Computed values

formula	space group	case	method	remark	result
VOF3 (vanadium(V) oxyfluoride)	P2_1/c	neutral v(F), 4e (0.41, 0.61, 0.81), F-rich environment	r2SCAN+rVV10	-	E_f 3.70 eV
Ca2InRhO6 (10-1) surface	P2_1/c	O termination above O, O and Ca2InRh	r2SCAN	-	γ_surf 1.33 J m-2
C40 VSi2	P6422	dilute Ru solute	r2SCAN	it replaces V	heat of solution ΔH_sol at the solubility limit 0.36 eV; solute misfit volume -0.4 Å³ per solute atom
C (carbon)	Fd-3m	Be(C)-N(C) complex	HSE06	-	net spin magnetic moment m_s at defect charge +1 2 Bohr magnetons; net spin magnetic moment m_s at defect charge 0 1 Bohr magnetons; net spin magnetic moment m_s at defect charge -1 0 Bohr magnetons
Mg2VO3(PO4)	Cm	neutral v(O), Wyckoff position 2a at (0.52, 0, 0.53), O-rich limit	r2SCAN	-	unrelaxed E_form 5.51 eV; ΔM_tot 0.0 Bohr magnetons
ordered Hf0.875Ti0.125O2	P1	Al(Hf), 1a position (0.01, 0.52, 0.06), optimal growth conditions for forming this defect	r2SCAN with HSE06 band edges	further charges may be stable	formation energy at the VBM for charge state +1 1.32 eV; formation energy at the VBM for charge state 0 2.35 eV; formation energy at the VBM for charge state -1 3.29 eV
Ruddlesden–Popper Sr3V2O7	I4/mmm	-	r2SCAN+U	-	magnetization M 0.00 Bohr magnetons per atom
RbZn(HSeO3)2Cl	P2/c	S on Cl's site, in the growth that favours it most	r2SCAN with HSE06 band edges	-	formation energy at the VBM for charge state +1 4.03 eV; formation energy at the VBM for charge state 0 4.66 eV; formation energy at the VBM for charge state -1 7.48 eV
C10H14Cu2I2N4Se2	P21/c	I vacancy	r2SCAN+rVV10 with HSE06 band edges	-	(+1/0) donor level above the valence band 2.00 eV; (+1/0) donor level below the conduction band 1.55 eV; (0/-1) acceptor level above the valence band 2.48 eV; (0/-1) acceptor level below the conduction band 1.07 eV
zircon-type lanthanum vanadate	-	H(i), at the allowed chemical potentials that minimize its formation energy	r2SCAN with HSE06 band edges	-	formation energy for E_F in the middle of the band gap 0.15 eV
gamma-BWO	-	neutral V(W), W-rich conditions	r2SCAN	-	E_f 13.20 eV
Mg2OSe	Pmmn	Mg(i), at the allowed chemical potentials that minimize its formation energy	r2SCAN with HSE06 band edges	-	formation energy at the VBM for charge state +2 -1.11 eV
ordered Ba1.5Sr0.5NF	Cm	neutral V(Ba), Wyckoff position 2a at (0, 0, 0), Ba-rich limit	r2SCAN	-	E_f 2.88 eV
La3ZnGaSe7	P6_3	Zn(Ga), at the allowed chemical potentials that minimize its formation energy	r2SCAN+rVV10 with HSE06 band edges	-	formation energy at the VBM for charge state +1 0.98 eV; formation energy at the VBM for charge state -1 1.49 eV
ZrRhSn	P-62c	Mn as a dilute alloying solute	r2SCAN	it replaces Sn; with a chemical potential of -0.77 eV for the replaced atom	heat of solution with respect to the pure elemental solute 0.26 eV
GaN (gallium(III) nitride)	-	Cd(Ga)-In(Ga) complex	r2SCAN	-	minimum energy found with respect to the nearest pair for charge -1 and defect–defect distance 4.5 Å -0.08 eV